Computed values

GGA-PBEsol predicts that Ti3ZnAl3Si2 [P-62m] (remark: without LO-TO splitting) has a maximum zone-center phonon frequency (no LO-TO splitting) of 419 1/cm.
GGA-PBEsol gives ZrW$_2$Mo$_5$ [I4/mmm] (remark: without LO-TO splitting) a maximum zone-center phonon frequency (no LO-TO splitting) of 268 1/cm.